r2SCAN predicts that a vanadium substitutional on silicon in disilicon dinitride oxide [Cmc2$_1$, no. 36] (in its lowest form at each charge) (remark: not checked against measurements) has a (0/−) defect level above the top of the valence band of 2.93 eV, a d(E$_T$ − E$_V$)/dp, 0/-1 level of 37 meV/GPa and a d[E$_C$ − ε(0/-1)]/dP of 30 meV/GPa.
PBEsol on rescaled r2SCAN geometries gives Cl trapped at a vacancy of C in NbC [Fm-3m] (Cl next to 6 Nb and 12 C, including the vacancy's formation, Cl taken from HCl with release of H2, removed C referred to the pure element) (remark: not checked against measurements; the defect's cell may have distorted, which slightly raises its energy) an energy of solution ΔE$_{sol}$ (ZPE not included) of 3.00 eV and a solution energy E$_{sol}$ with r²SCAN ZPE of 3.01 eV.
PBEsol on r2SCAN geometries predicts that a gallium substitutional on nitrogen in tungsten mononitride [Pm$\bar{3}$m, no. 221] (rich limits set by the pure elements or spontaneous vacancies, ignoring other compounds) (remark: not checked against measurements) has a Ga impurity formation energy in the W-rich limit, referenced to bulk Ga of 2.50 eV and a Ga impurity formation energy in the N-rich limit, referenced to bulk Ga of 3.59 eV.
ωB97M-V/SMD//B3LYP-D4 with no outer waters gives [Ta(HPO$_4$)(H$_2$PO$_4$)(OH)$_3$]- in aqueous media (distorted octahedral, singlet, ligand bound by 3 phosphoryl O, protonated at phosphoryl O ×3; ligand, in any protonation state: phosphate) an IAO charge on Ta of 1.97 e, a Σq_IAO over the HPO$_4$ ligand of -1.20 e, a Σq_IAO over the H$_2$PO$_4$ ligand of -0.71 e, an average OH ligand charge (IAO) of -0.35 e and an intrinsic atomic orbital (IAO) charge of the most positive hydrogen of 0.440 e.
PBEsol ΔSCF on r2SCAN+rVV10 geometries predicts that a Cl atom (in Cl3Si; bonded to Si; Cl-Si 2.09 Å; one of 2 alike) of the adsorbed product of the step N-H* + SiCl4 → N-SiCl3* + HCl on AlN(10-10), with one NH2 on each top Al and one H on each top N (coverage 1.08 per nm²) (remark: not checked against measurements; the product may have lower forms) has a ΔBE(Cl 2p3/2) vs. Cl bonded to Si in SiCl$_4$(g) of -3.61 eV.
HSE06 gives the germanium–silicon complex (Ge$_\text{Y}$–Si$_\text{Y}$) in cubic yttrium oxide (in its lowest form at each charge) (remark: not checked against measurements) a hydrostatic strain-induced shift in formation energy for charge state q = +2 at ΔV/V = -1.5%, with E$_F$ at the valence band maximum of -322 meV, a hydrostatic strain-induced shift in formation energy for charge state q = +2 at ΔV/V = +1.5%, with E$_F$ at the valence band maximum of 291 meV, a formation energy relative to the unstrained crystal at -2% biaxial strain in the (001) plane, most stable orientation, defect charge +2, Fermi energy at the valence band edge of -586 meV, a formation energy relative to the unstrained crystal at +2% biaxial strain in the (001) plane, most stable orientation, defect charge +2, Fermi energy at the valence band edge of 244 meV, a formation energy at -1% strain under [110] uniaxial stress relative to the unstrained crystal, charge state +2, energetically most favourable orientation, Fermi level at the valence band maximum of -131 meV and a formation energy at +1% strain under [110] uniaxial stress relative to the unstrained crystal, charge state +2, energetically most favourable orientation, Fermi level at the valence band maximum of -7 meV.
HSE06 ΔSCF on r2SCAN+rVV10 geometries gives a C atom (bonded to 3 H and Pt; one of 3 alike) of intact adsorbed Pt(MeCp)Me3 on amorphous Al2O3 with 7.2 F per nm² (coverage 0.90 per nm²) (remark: its lab check passed, but had no case like this; one small patch, and a learned potential made the glass; the surface is metastable, as it has a lower form) a C 1s core ionization energy (relative to the vacuum level of the surface with no adsorbate, calibrated using one experimental peak) of 290.05 eV.
optB88-vdW//rev-vdW-DF2 gives the reaction Ru(Me-amd)2(CO)2* → Ru(Me-amd)(CO)2* + Me-amd* on Al/Ru-terminated RuAl(110) (Me-amd: N,N'-dimethylacetamidinate) (remark: the same calculation in rev-vdW-DF2 missed its lab check) an intrinsic activation energy of the surface step, from the adsorbed reactant of 0.47 eV and an E$_a$,app (from the gas-phase reactant) of -3.68 eV.